Calculated properties

[DFT-HSE06] cubic Sc₃SnO [Pm3̄m], cell parameters taken from La₃SnO: density of states within about 0.2 eV of the Fermi energy = 1.259 states/eV per atom